MgZn5Se4Te2 in P31m | PBEsol | bulk modulus 56 GPa
Co5Se8 in F-43m, cubic | SevenNet-l3i5 (machine-learned potential) | bulk modulus 51 GPa
CaPt3Ga2 in P6/mmm, hexagonal | r2SCAN | bulk modulus 150 GPa
Nb2CoPtGe2 in Pmc21, orthorhombic | SevenNet-l3i5 (machine-learned potential) | bulk modulus 193 GPa